First-principles data

Calculations on substitutional manganese on the gallium site (MnGa) in IGZO (InGaZnO₄) in P2/m (Ga and Zn ordered in rows, charge +2, spin 1, about Cs symmetry, nucleus: O with 1 Mn at 1.73 Å, 1 Ga at 2.04 Å and 1 Zn at 2.14 Å, 1.73 Å from the atom with the most spin, mean of 2 alike) with HSE06 yield a ¹⁷O principal hyperfine coupling constant (smallest in magnitude) of -0.26 MHz, a ¹⁷O A-tensor eigenvalue of intermediate magnitude of 12.1 MHz, a largest-magnitude principal value of the ¹⁷O hyperfine tensor of -24.7 MHz and an A_iso^core(¹⁷O) of -0.67 MHz.